According to PET-MAD-S 1.6 (machine-learned potential), Ag2ZnSiS2Te2 [Cm] has a shear modulus (Hill average) of 17.32 GPa, a Young's modulus (Hill average) of 46.58 GPa, a highest zone-centre vibration of the computed cell of 463.4 cm⁻¹, an energy relative to the Fmm2 order of -15.18 meV/atom, a Poisson's ratio (Hill average) of 0.345 and a longitudinal speed of sound in a polycrystal of 3.731 km/s.

According to DFT (PBEsol), Ca2LuAgTe4 [P2/m] has a shear modulus (Hill average) of 23.11 GPa, a Young's modulus (Hill average) of 59.88 GPa, a Poisson's ratio (Hill average) of 0.296, a longitudinal speed of sound in a polycrystal of 3.573 km/s and a transverse speed of sound in a polycrystal of 1.924 km/s.